{"formula": "La3InSn4", "sg": "Fmm2, orthorhombic", "xc": "DFT (r2SCAN)", "total DOS at the Fermi energy calculated with SOC [per eV per atom]": 0.15}
{"formula": "LiMnSc4S8", "sg": "Cm", "xc": "DFT (r2SCAN)", "conduction-band effective mass [m_0]": 1.30}